First-principles data

RPBE predicts that missing O atom near the interface of amorphous SiO2 with amorphous InGaZnO4 (2.2 Å into the amorphous InGaZnO4 from interface 2, total charge 0, reaction: the O vacancy + H2 → 2 H on its cations) (remark: one path at one site in one model; an end point may not be fully relaxed; the products have a lower arrangement; not checked against measurements) has a final-state energy on the reaction path, measured from the unreacted neutral site and isolated H2 of 1.00 eV. LAK on r2SCAN geometries gives an O atom (bonded to 3 Ga; 3.17 Å from the defect) at an O vacancy (charge +2; the missing O was bonded to 3 Ga; nearest metals Ga at 1.7 Å, Ga at 2.0 Å, Ga at 2.0 Å, Ga at 3.0 Å and Ga at 3.5 Å) in Ga2O3 with an amorphous structure (remark: such values missed their lab check; a learned potential made the glass; includes a lasting rearrangement of the glass) a C_Q(¹⁷O) of 4.64 MHz. HSE06 hybrid DFT predicts that an O vacancy with two H inside, in amorphous InGaZnO (cation ratio In:Ga:Zn = 4:2:3) (E_F = E_C, with ½O2 and ½H2 as reference states) (remark: a learned potential made the glass; not checked against measurements) has a σ of the defect formation energy E^f over all sampled sites for q = +2 of 0.36 eV and a σ of the defect formation energy E^f over all sampled sites for q = 0 of 0.42 eV. vdW-DF2 predicts that atomic H adsorbed on Ru(0001), with a full layer of H in fcc hollows (coverage of 0.99 nm⁻²) (remark: not checked against measurements) has an adsorbate binding energy E_b (more negative = stronger binding) of -1.97 eV and an adsorption energy per half H2 molecule consumed, free H2 as reference of 0.48 eV. harmonic transition-state theory on rev-vdW-DF2 gives CH3CH(CH3)NCHCH3* → CH3CH(CH3)NCCH3* + H* on Ni/Si-terminated NiSi(111) (remark: this method missed its lab check on barriers) a log10 k_fwd (s⁻¹) at 200 °C of 8.5, a log10 k_fwd (s⁻¹) at 300 °C of 9.4, a log10 k_fwd (s⁻¹) at 400 °C of 10.0, a log10(k_rev/s⁻¹) at 300 °C, per site at unit coverages of 7.1 and a log10 γ at 300 °C, γ = reaction probability per gas-surface collision of 0.0. transition-state theory on r2SCAN+rVV10 predicts that a single Mo adatom on Ag-substituted W(110) (Ag in 1/4 of the top layer) (remark: not checked against measurements; the added element's arrangement is assumed) has a per-path rate constant for hopping in the lowest-barrier direction at 25 °C of 3e-18 s⁻¹, a per-path rate constant for hopping in the lowest-barrier direction at 100 °C of 3.8e-12 s⁻¹, a per-path rate constant for hopping in the lowest-barrier direction at 250 °C of 3.5e-05 s⁻¹ and a per-path rate constant for hopping in the lowest-barrier direction at 400 °C of 0.25 s⁻¹. LDA on r2SCAN geometries gives the intrinsic stacking fault on (111) in InSb in F-43m a planar fault energy of 37.4 mJ/m². ωB97M-V//ωB97X-D3(BJ) gives the H⁻ + TaO dissociation channel of isolated Ta(O)H⁻ (remark: not checked against measurements) a ΔE of dissociation at 0 K of 3.06 eV. HSE06 hybrid DFT predicts that V_O in amorphous In-Ga-Zn-O (In:Ga:Zn = 1:1:4 at. ratio) (156-atom supercell, sample 5, E_F at the CBM, referenced to ½O2) (remark: a learned potential made the glass; not checked against measurements; corrected for the glass's own relaxation) has a defect formation energy at the lowest-energy site, q = +2 of 2.27 eV. r2SCAN meta-GGA gives an In atom (bonded to 6 O; 3.57 Å from the defect) at an O vacancy holding one H (charge -1; as H on metal; the missing O was bonded to 1 In and 3 Zn; nearest metals Zn at 1.6 Å, Zn at 1.8 Å, In at 2.0 Å, Zn at 2.2 Å and Zn at 3.1 Å) in amorphous In-Ga-Zn oxide (In:Ga:Zn = 5:1:6) (remark: not checked against measurements; a learned potential made the glass; it may ionize in a larger cell; metals trap two of the electrons, and in HSE06 such forms are almost never as stable as charge +1; without the cell's charged background, about 0.2 eV higher per unit of positive charge; with the core hole its sign may differ) a ΔE_B(In 1s, initial state) with respect to the pristine-film In average of 0.04 eV and an initial-state In 1s core-level shift (CLS) from the same atom's binding energy in the pristine structure of -0.09 eV. HSE06 (partly with r2SCAN force constants) + T-matrix and Boltzmann transport predicts that Pt on Mg's site in MgO in Fm-3m (charge +2, no free-carrier scattering, 1e20 defects/cm³) (remark: the same calculation in r2SCAN missed its lab check on dopants that give free carriers; the defect's scattering is probably a little low) has a mean inverse phonon lifetime at 2 THz from defect-induced force-constant changes alone of 0.023 ns⁻¹, a mean inverse phonon lifetime at 3 THz from defect-induced force-constant changes alone of 0.18 ns⁻¹, a mean inverse phonon lifetime at 4 THz from defect-induced force-constant changes alone of 0.67 ns⁻¹, a mean inverse phonon lifetime at 6 THz from defect-induced force-constant changes alone of 8.8 ns⁻¹, a mean inverse phonon lifetime at 8 THz from defect-induced force-constant changes alone of 58 ns⁻¹ and a mean inverse phonon lifetime at 12 THz from defect-induced force-constant changes alone of 170 ns⁻¹. RPBE predicts that the Σ55 (756)[11-2] symmetric tilt grain boundary in bcc Nb (remark: not checked against measurements; the work of separation may be too high) has a work of separation (W_sep) of 3.26 J/m2. r2SCAN+rVV10 predicts that germanium-doped Pca2_1 ZrO2 (6.25% of cation sites) with the dopants filling neighbouring cation planes perpendicular to the polar c axis successively (stress-free Zr30Ge2O64 cell, monodomain, 1 = long axis, 3 = polarization direction with fluorite as the nonpolar reference) (remark: not checked against measurements) has a second-order elastic constant C44 of 68 GPa, a second-order elastic constant C55 of 38 GPa and a second-order elastic constant C66 of 86 GPa. r2SCAN (VASP) gives Te on Si's site at the intrinsic stacking fault on (111) in cubic Si in Fd-3m (defect charge of 0) (remark: not checked against measurements) a ΔE_seg (site adjacent to the fault plane, nearest position, negative = segregation favored) of -0.165 eV and a change in fault energy per 1% of sites, estimated for a dilute random solid solution of -2.2 mJ/m². RPBE//rev-vdW-DF2 gives the decomposition of surface-bound SiHCl3 to surface-bound SiCl3 and hydrogen adatom on Mo(111) (remark: it probably has a faster way to split; the saddle is mainly another motion than the bond's breaking; further bonds break past the saddle; the reactant is unbound in this method, so this means little) an E_TS − E_IS, with the adsorbed reactant as initial state of 0.05 eV. rev-vdW-DF2 predicts that a coherent epitaxial Ir film on Cu(100) (remark: the same calculation in r2SCAN+rVV10 missed its lab check on wetting) has a layer 1 addition energy per atom, relative to the equilibrium bulk metal (negative: wets) of 0.80 eV, an energy cost per atom of growing monolayer 2 from strain-free bulk metal of 0.36 eV, an energy cost per atom of growing monolayer 3 from strain-free bulk metal of 0.27 eV, a Δγ for the first monolayer, bulk-metal reference of 1.97 J/m2, a mean adatom binding energy in the first ML, gas-phase atom reference (positive = bound) of 6.91 eV and an energy of the substrate-capped first monolayer relative to the uncapped overlayer, per film atom of -0.21 eV. optB88-vdW//r2SCAN+rVV10 gives the reaction Ru(chd)(CO)3 → C9H7O3Ru* + H* (by C-H scission; Ru(chd)(CO)3 = tricarbonyl(1,3-cyclohexadiene)ruthenium) on bare TiSi2 (C54) (001) (supercell area of 1.57 nm²) (remark: r2SCAN+rVV10 missed its lab check on barriers; includes a rearrangement of the surface; the adsorbed molecule has a nearly broken bond; the slab has a lower form) an activation energy from the adsorbed state of 0.97 eV. RPBE on r2SCAN+rVV10 geometries predicts that Cd single atom on suspended monolayer h-BN containing a four-atom vacancy cluster (B + 3 nearest neighbours) (remark: the same calculation in r2SCAN+rVV10 missed its lab check) has an E_ads at the most favorable site, referenced to the isolated atom, positive for binding of -0.19 eV, an E_TS (through-sheet penetration, free atom = 0) of 3.40 eV, a most favorable site energy, adatom on the perfect sheet as reference of 0.07 eV and a saddle-point energy for permeation through the sheet, relative to an adatom on the pristine sheet of 3.28 eV. r2SCAN meta-GGA gives an O atom (bonded to 3 Ga; 2.54 Å from the defect) at an O vacancy (charge +2; the missing O was bonded to 4 Ga; nearest metals Ga at 2.2 Å, Ga at 2.2 Å, Ga at 2.5 Å, Ga at 2.7 Å and Ga at 3.5 Å) in amorphous In-Ga-O with In:Ga = 1:5 (remark: not checked against measurements; a learned potential made the glass; without the cell's charged background, about 0.2 eV higher per unit of positive charge; with the core hole its sign may differ) a ΔE_B(O 1s, initial state) with respect to the pristine-film O average of -0.20 eV and an initial-state O 1s core-level shift (CLS) from the same atom's binding energy in the pristine structure of 0.50 eV. CCSD(T)//ωB97X-D3(BJ) predicts that the gas-phase dissociation Mo(NtBu)H → MoH + NtBu (remark: not checked against measurements; some of this molecule's thresholds have a large triples correction) has a 0 K bond dissociation energy of 4.33 eV. r2SCAN meta-GGA gives an O atom (bonded to 2 In and 1 Ga; 1.93 Å from the defect) at interstitial H (charge -1; as a hydroxyl; nearest metals In at 2.6 Å, Zn at 2.6 Å, Ga at 2.7 Å, Ga at 2.8 Å and In at 3.0 Å) in InGaZnO4 with an amorphous structure (remark: such values missed their lab check; a learned potential made the glass; metals trap two of the electrons, and in HSE06 such forms are almost never as stable as charge +1; includes a lasting rearrangement of the glass; the sign means little, as η is near 1) a C_Q(¹⁷O) of 3.84 MHz and a quadrupolar asymmetry parameter η_Q of 0.99. rev-vdW-DF2 predicts that CHNC* on Co(0001) (remark: this method missed its lab check) has a formation energy E_f with respect to gaseous CH4, NH3 and H2 of 3.77 eV. r2SCAN+rVV10 gives the band of the Si-O stretch of OH bonded to Si (mixed with the motion of the slab's own bonds; one mode per cell) at the reacting site before the step O-SiH3* + H2O → O-SiH2(OH)* + H2 (earlier: SiH3(NiPr2) binds at O-H and loses NiPr2 as HNiPr2) on hydroxylated α-cristobalite SiO2(101) (single silanols, 4.9 OH/nm²) (simulation cell of 1.6 nm²) an average length of the stretching bonds of 1.627 Å, a Cartesian IFC between the bonded atoms in the bond direction of 26.7 eV/Å² and a portion of the band attributable to the stated motion of 51 %. optB88-vdW//rev-vdW-DF2 predicts that splitting of chemisorbed CH3I into adsorbed CH3 and an iodine adatom on Si-terminated CoSi2(111) (remark: the same calculation in rev-vdW-DF2 missed its lab check) has an E_TS − E_IS, with the adsorbed reactant as initial state of 0.70 eV and a transition-state energy referenced to the vapor-phase reactant of 0.28 eV. r2SCAN+rVV10 predicts that the reaction Si-CH3 + HF → Si-F + CH4 of one molecule with one Si-CH3 bond in organosilicate glass (SiCOH) with CH3/Si = 2/3 (Si27C18O45H54 model) (molecule alongside one representative 1.83 Å linkage but not yet reacted, for attack on Si (linked to 3 O, 1 C) with C leaving (linked to 3 H, 1 Si, at 110°/110°/113° to the bond)) (remark: the glass is a bond-switching model) has a Bader charge on the attacked Si atom of 3.16 e, a leaving C Bader charge of -0.77 e, an AIM charge on the fluorine atom from the reactant molecule of -0.82 e and a Bader charge of the transferred hydrogen of 0.77 e. B2GP-PLYP-D3(BJ)//ωB97X-D3(BJ) gives the gas-phase dissociative ionization e⁻ + SiMe2(NMe2)2 → SiMe2(NMe2) + NMe2⁺ + 2 e⁻ (remark: not checked against measurements; a ground state's spin is unsure; the ion is taken intact, though it has a lower isomer) a 0 K thermochemical threshold energy of 12.89 eV. RPBE on r2SCAN geometries predicts that slip by 1/3[-12-10] on (10-10) in Os in P63/mmc (under 3% tensile strain along the plane's normal, counting the work against that constant stress) (remark: not checked against measurements) has an unstable SFE with out-of-plane relaxation only of 984 mJ/m². optB88-vdW//rev-vdW-DF2 gives adsorbed SiF3N(CH3)2 on Si-terminated TaSi2(10-12) (remark: the same calculation in rev-vdW-DF2 missed its lab check) an adsorption energy ΔE_ads (exothermic negative) of -0.67 eV and a formation energy with gas-phase CH4, NH3, SiH4, HF and H2 molecules as reference of -3.45 eV. HISS gives V_O in amorphous In-Ga-Zn-O (In:Ga:Zn = 5:1:3 at. ratio) (E_F = E_CBM, μ = ½E(O2)) (remark: a learned potential made the glass; not checked against measurements; some of its traps are shallow in r2SCAN, and may ionise in a larger cell) a σ of the defect formation energy E^f over all sampled sites for q = 0 of 0.38 eV. r2SCAN+rVV10 gives Mo-doped polar orthorhombic (Pca2_1) ZrO2 with Mo on 12.5% of the cation sites and compensating vacancies on 6.25% of the cation sites (relaxed lattice parameters and positions (zero stress), one Zr26Mo4O64 SQS, no configurational averaging) (remark: not checked against measurements) an a lattice parameter of 5.306 Å, a b of 5.038 Å and a unit-cell edge c of 5.091 Å. HSE06 hybrid DFT gives nitrogen at an interstitial site (N_i) in monoclinic ZrO2 in P21/c (charge 0, spin 1/2, about C1 symmetry, nucleus: O with 3 Zr at 2.05 to 2.17 Å, 2.52 Å from the atom with the most spin) (remark: this charge is never the stable one) a ¹⁷O HFC principal value A_ii (lowest in magnitude) of -5.85 MHz, a ¹⁷O A-tensor eigenvalue of intermediate magnitude of -6.06 MHz, a largest-magnitude principal value of the ¹⁷O hyperfine tensor of -30.4 MHz and a core contribution to the ¹⁷O Fermi contact term of 6.65 MHz. HSE06 hybrid DFT gives silicon-site zinc (Zn_Si) in sinoite (Si2N2O) (charge 0, spin 1, about C1 symmetry, nucleus: Zn with 1 O at 1.82 Å and 3 N at 1.92 to 1.99 Å, part of the defect, 1.95 Å from the atom with the most spin) a ⁶⁷Zn quadrupolar coupling constant C_Q of 22.5 MHz, an electric field gradient asymmetry parameter of 0.68, a net spin within the atom's Voronoi cell of 0.035 electrons, a s contribution to the site's PAW-sphere spin magnetisation of -0.010 electrons, a p contribution to the site's PAW-sphere spin magnetisation of -0.013 electrons and a d-projected spin magnetization within the atom's PAW sphere of 0.056 electrons.